Crystal	Functional	Average DOS within approximately ±0.4 eV of the Fermi level [states/eV per atom]
orthorhombic MoB	LDA (VWN)	0.443